Simulation summary

crystal, system, functional, shortest C-Mo distance [Å], Bader charge of the C solute [e], "expansion normal to the boundary, relative to the clean one [Å]"
C-doped Σ5 (210)[001] symmetric tilt grain boundary in bcc Mo, "interstitial dopant, areal concentration 1.13×10¹⁸ m⁻²", DFT-r2SCAN, 2.22, -1.53, 0.03